First-principles data

Task: estimate the HISS+SOC result for the (010) surface of In2PSb [Ima2] (11.0 Å film).
Answer: electron affinity 3.9 eV

Task: estimate the HISS+SOC result for a (100) slab of Cs2AgCuBr6 (cesium silver copper bromide) [I4/mmm] (thickness t = 3.7 Å).
Answer: electron affinity 5.6 eV

Task: estimate the r²SCAN result for the Ag2TeI4(101) surface [I4/m] (thickness t = 11.0 Å).
Answer: electron affinity 4.0 eV

Task: estimate the HSE result for the (100) surface of Pb2CdS3 [Imm2] (10.6 Å film).
Answer: electron affinity 4.0 eV

Task: estimate the r2SCAN+D3(BJ) result for an isolated sheet of GdSI [Pmmn] (layer count 1).
Answer: electron affinity 4.3 eV

Q: What does HSE give for the (110) surface of EuTiO3Cl [C2/m] (10.7 Å film) (remark: doubtful)?
A: The electron affinity is 4.9 eV.

Task: estimate the mBEEF result for a (101) slab of Ba-Mg-Bi compound BaMg2Bi2 [I4/mmm] (thickness t = 13.2 Å).
Answer: electron affinity 3.7 eV

Task: estimate the TASK result for a (100)-oriented film of Fr2SnI4 (francium tin iodide) (ca. 9 Å thick, in the ordered crystal's own setting, outermost I sites occupied by Br).
Answer: electron affinity 2.6 eV

Task: estimate the r²SCAN result for a (11-20) slab of CaZnGe (calcium zinc germanide) [P-6m2] (thickness t = 8.4 Å).
Answer: electron affinity 3.6 eV

Q: What does GGA-PBEsol give for the (010) surface of brookite TiO2 [Pbca] (4.6 Å film)?
A: The electron affinity is 4.7 eV.
When TiO2 (rutile, P42/mnm) is measured, the electron affinity is 4 eV (single crystal, vacuum-reduced n-type, derived using Au work function 4.9 eV, Au Schottky barrier height).

Q: What does r²SCAN give for the BiCdS2Cl(010) surface [C2/m] (thickness t = 7.9 Å)?
A: The electron affinity is 4.0 eV.

Task: estimate the r²SCAN result for the (100) surface of Ni4ZnO5 [C2/m] (12.8 Å film) (remark: not the ground state; doubtful).
Answer: electron affinity 4.7 eV